The (Zr(Al)–Ti(Al)) defect complex in aluminum nitride (charge q = 0, electron spin 1, symmetry ≈ Cs) was studied in PBEsol on HSE06 geometries (remark: the ground state is unsure), where its net unpaired spin on all aluminum atoms combined equals 0.23 electrons, its net unpaired spin on all nitrogen atoms combined equals 0.38 electrons, its net unpaired spin on all titanium atoms combined equals 0.96 electrons and its net unpaired spin on all zirconium atoms combined equals 0.43 electrons.